{"formula": "BaSr5Te6", "sg": "C2/m", "xc": "r²SCAN+rVV10", "electron occupation of the 5p subshell per barium atom": 6.0, "barycentre of the filled part of the Ba 5p band referenced to the valence band edge Ev [eV]": -12.58, "electron occupation of the 5s subshell per tellurium atom": 1.8, "barycentre of the filled part of the Te 5s band referenced to the valence band edge Ev [eV]": -9.64, "electron occupation of the 5p subshell per tellurium atom": 5.4, "barycentre of the filled part of the Te 5p band referenced to the valence band edge Ev [eV]": -1.24}
{"formula": "Ta2P5", "sg": "Pnma, no. 62", "xc": "r²SCAN", "electron occupation of the 5d subshell per tantalum atom": 4.1, "centre of gravity of the occupied Ta 5d states with respect to the Fermi energy [eV]": -3.86, "electron occupation of the 3p subshell per phosphorus atom": 3.5, "centre of gravity of the occupied P 3p states with respect to the Fermi energy [eV]": -4.82}